## RuP3O9 (space group P2_1/c, No. 14)
DFT-r2SCAN results
single-crystal elastic constant C44: 33.6 GPa
single-crystal elastic constant C55: 31.9 GPa
single-crystal elastic constant C66: 24.7 GPa
single-crystal elastic constant C15: -3.1 GPa
single-crystal elastic constant C25: -2.1 GPa
single-crystal elastic constant C35: -21.3 GPa

## Zr2RhZn2In6 (space group P4/mmm)
DFT-r2SCAN results
single-crystal elastic constant C11: 169 GPa
single-crystal elastic constant C12: 54.3 GPa
single-crystal elastic constant C13: 68.5 GPa
single-crystal elastic constant C33: 159 GPa
single-crystal elastic constant C44: 51.7 GPa
single-crystal elastic constant C66: 46.5 GPa

## CuZr6O (space group P-1, No. 2)
DFT-r2SCAN results
single-crystal elastic constant C11: 208 GPa
single-crystal elastic constant C12: 78.6 GPa
single-crystal elastic constant C13: 69.7 GPa
single-crystal elastic constant C22: 194 GPa
single-crystal elastic constant C23: 69.3 GPa
single-crystal elastic constant C33: 206 GPa

## ZrRu2Si (space group Fm-3m, No. 225)
DFT-r2SCAN results
single-crystal elastic constant C11: 427 GPa
single-crystal elastic constant C12: 141 GPa
single-crystal elastic constant C44: 96.4 GPa

## SnPtTe (space group P2_13, No. 198)
DFT-r2SCAN results
single-crystal elastic constant C11: 206 GPa
single-crystal elastic constant C12: 57.1 GPa
single-crystal elastic constant C44: 53.3 GPa

## C7H5BrN2 (space group P2_1/c, No. 14)
r²SCAN+rVV10 results
single-crystal elastic constant C46: -1.6 GPa

## C10H15Cl (space group P-1, No. 2)
r²SCAN+rVV10 results
single-crystal elastic constant C44: 7.1 GPa
single-crystal elastic constant C55: 4.1 GPa
single-crystal elastic constant C66: 3.7 GPa
single-crystal elastic constant C14: 0.1 GPa
single-crystal elastic constant C15: -0.5 GPa
single-crystal elastic constant C16: 0.2 GPa

## PtMoTi3 (space group Cmcm, No. 63)
DFT-r2SCAN results
single-crystal elastic constant C44: 76.4 GPa
single-crystal elastic constant C55: 119 GPa
single-crystal elastic constant C66: 79.2 GPa

## YMnCoC2 (space group I-4m2)
DFT-r2SCAN results
single-crystal elastic constant C11: 248 GPa
single-crystal elastic constant C12: 119 GPa
single-crystal elastic constant C13: 135 GPa
single-crystal elastic constant C33: 201 GPa
single-crystal elastic constant C44: 50.4 GPa
single-crystal elastic constant C66: 153 GPa

## P2Te (space group C2/m, No. 12)
r²SCAN+rVV10 results
single-crystal elastic constant C46: 0.7 GPa

## Pt8Si2B (space group C2/m, No. 12)
DFT-r2SCAN results
single-crystal elastic constant C46: -48.7 GPa

## Fe2Ca2P2N (space group C2/m, No. 12)
DFT-r2SCAN results
single-crystal elastic constant C44: 47.0 GPa
single-crystal elastic constant C55: 51.8 GPa
single-crystal elastic constant C66: 46.1 GPa
single-crystal elastic constant C15: -7.0 GPa
single-crystal elastic constant C25: 15.5 GPa
single-crystal elastic constant C35: -12.5 GPa